Calculated properties

near-interface V_O plus H for Al2O3 on In-terminated InAs(001), 0.4 Å into the amorphous Al2O3 from interface 1, the upper cation-terminated (001) face of InAs against Al2O3
functional: TASK
remark: one site in one model; one charge is only metastable; the same calculation in HSE06 missed its lab check
(0/-1) charge transition level above the VBM of InAs: 0.96 eV

In on As's site near the interface of HfO2 on In-terminated InAs(001), 5.0 Å into the InAs from interface 2, the lower cation-terminated (001) face of InAs against HfO2, at a site bonded to 4 In
functional: hybrid DFT (HSE06)
remark: one site in one model; this method missed its lab check
(+1/0) charge transition level above the VBM of InAs: 0.17 eV
distance below the InAs CBM of the Fermi level at which charge states +1 and 0 have equal formation energy: 0.08 eV
thermodynamic transition level ε(+1/0) relative to the valence band maximum of amorphous HfO2: 2.27 eV
CTL (+1/0) depth below the a-HfO2 CBM: 3.28 eV